gaseous AlBr2I⁺ (doublet, cation of: dibromoiodoaluminium) was studied in ωB97X-D3(BJ), where its highest Hirshfeld spin population on one Br atom equals 0.28 and its Hirshfeld spin population on the I atom equals 0.71.
Within DD-PBE0 on HSE06 geometries, a pair made of a F interstitial defect and a F interstitial defect (F_i–F_i) in 4H-SiC (4H polytype, charge -1, spin 1/2, about Cs symmetry, nucleus: Si with 4 C at 1.89 Å, 3.04 Å from the atom with the most spin) (remark: this charge is never the stable one; the isotropic part lacks core polarization) is found to have an isotropic ²⁹Si hyperfine coupling a of -14.4 MHz and an axial ²⁹Si hyperfine coupling b (A∥ = a + 2b) of -0.78 MHz.
Within PBEsol on r2SCAN geometries, the model's only O atom bonded to two Al in the amorphous Al2O3 in a stack of sandwich of non-crystalline Al2O3 between molybdenum (110) slabs enriched in oxygen by 6.2 atoms per nm² (remark: atoms' shifts narrowly missed their lab check; one small model of the interface; the stack has a lower, rebuilt form; the shift's zero is unsure by a few tenths of an eV) is found to have an initial-state O 1s binding-energy shift (relative to the mean line 3 to 5.5 Å from the metal in the amorphous Al2O3) of -1.06 eV.
Within transition-state theory with Eckart tunneling on PBE0-D3(BJ)//ωB97X-D3(BJ), the gas-phase ligand exchange InCl3 + Al(C2H5)3 → In(C2H5)Cl2 + Al(C2H5)2Cl (remark: not checked against measurements; in ωB97M-V at 300 °C it's limited by collisions, so only an upper bound; part of the path wasn't followed, so the barrier may be higher; overstated, as the saddle lies below the reactants) is found to have a log10 of the rate constant in cm³ molecule⁻¹ s⁻¹ (100 °C, high-pressure limit) of -9.6, a log10 of the rate constant in cm³ molecule⁻¹ s⁻¹ (200 °C, high-pressure limit) of -9.5, a log10 of the rate constant in cm³ molecule⁻¹ s⁻¹ (300 °C, high-pressure limit) of -9.5 and a log10 of the rate constant in cm³ molecule⁻¹ s⁻¹ (400 °C, high-pressure limit) of -9.5.
the gas-phase dissociation ZrCl3(Me-amd)⁻ → ZrCl2(Me-amd) + Cl⁻ (Me-amd: N,N'-dimethylacetamidinato) was studied in ωB97M-V//ωB97X-D3(BJ) (remark: not checked against measurements), where its dissociation energy at 0 K equals 2.03 eV.
GaAs (F-43m, #216) (sheared along [11-2] on the (111) plane with hydrostatic pressure held at 4 GPa, remaining stresses relaxed, stress and strain referenced to the hydrostatically compressed crystal) was studied in HSE06 on r2SCAN geometries (remark: on a coarse k-mesh that may miss the band edges), where its band gap (at r2SCAN's highest stress) equals 0.00 eV.
Within ωB97M-V/SMD//B3LYP-D4, the second intermediate in the aqueous cleavage of the Si-O bond of Si(OSiH3)F2-OSiH3 (a cluster model of SiO2) by water (helped by H2SO4) (3 further explicit waters, etchant at 1 mol/L, its parts already together, associative path; at this point: adduct) is found to have a Si-O Wiberg bond order (bond to the leaving group) of 0.39, an intrinsic atomic orbital charge on the central Si of 1.98 e and an intrinsic atomic orbital charge on the leaving O of -0.83 e.
Within B2GP-PLYP-D3(BJ)//ωB97X-D3(BJ), ion-pair production in the gas phase (e + ScCl3(AsH3) → AsH3⁺ + ScCl3⁻ + e) (remark: not checked against measurements) is found to have a thermochemical threshold energy at 0 K of 8.80 eV.
One CO molecule in hydrogenated amorphous silicon carbonitride (SiCN:H) with 39% H (modelled as Si36N22C28H54) (at one cell's lowest site, centred 2.78 Å from the nearest atom of the undisturbed glass, closest contact C to H 2.69 Å) was studied in rev-vdW-DF2 on r2SCAN+rVV10 geometries (remark: not checked against measurements; the glass is a bond-switching model; for the intact gas, which may also react with the glass), where its solution energy (from the free gas, negative if bound) equals -0.29 eV.
A Si atom (in C3H9Si; bonded to 3 C, and to N of the surface) of reacted SiHMe3 (split into C3H9Si (on N) and H (on Ta)) on distorted cubic TaN(100) without adsorbates (surface coverage 0.65 nm⁻²) was studied in r2SCAN on r2SCAN+rVV10 geometries (remark: the thin slab distorts; the surface is metastable, as it has a lower form; other products may be lower), where its Bader charge of Si (ground state) equals 2.84 e, its Bader charge of Si (with the core hole, counting its charge) equals 2.10 e and its adsorbate's gain of Bader electrons with the core hole (which overstates the charge transfer) equals 0.57.
The reaction Mo(C6H6)2 → Mo(C6H6)* + C6H6 at a full inhibitor layer of acetylacetone (enol) (bound by Hacac + OH* → C5H7O2* + H2O; 3.6 per nm²), less one molecule per cell, on amorphous Al2O3 film surface with an areal OH density of 7.2/nm² (surface cell area 1.11 nm², p = 10 Pa) was studied in transition-state theory on r2SCAN+rVV10 (remark: not checked against measurements; a lower path may exist; from a constrained structure, not a true saddle; one patch of a glass that a learned potential made; the constraint may raise the top; the slab has a lower form; the true top may be higher; with estimated vibrations), where its log10 of the prefactor of the reaction from the adsorbed state in s⁻¹ (250 °C) equals 13.5 and its log10 of the rate constant of the reaction from the adsorbed state in s⁻¹ (250 °C) equals -8.8.
An O atom (neighbours Ga at 1.78 Å (which has 4 O), Zn at 1.93 Å (5 O), In at 2.16 Å (5 O); 2.53 Å from the defect) at interstitial H (charge -1; as H on metal; nearest metals Zn at 1.7 Å, In at 1.8 Å, Ga at 3.0 Å, Zn at 3.0 Å and Ga at 3.5 Å) in a-InGaZnO4 obtained at a quenching rate of 270 K ps⁻¹ was studied in DFT (r2SCAN) (remark: not checked against measurements; a learned potential made the glass; usually not the lowest form at this charge; without the cell's charged background, about 0.2 eV higher per unit of positive charge; with the core hole its sign may differ), where its initial-state O 1s binding-energy shift (relative to its element's mean in the defect-free film) equals -0.49 eV and its initial-state O 1s binding-energy shift (relative to the same atom without the defect) equals -0.53 eV.